Task: estimate the TASK result for V_O near the a-HfO2/a-In2O3 interface (0.0 Å into the amorphous HfO2 from interface 1) (remark: one site in one model; shallow levels aren't counted; a lower structure may be missing).
Answer: stable defect charge from VBM to CBM of amorphous In2O3 2 e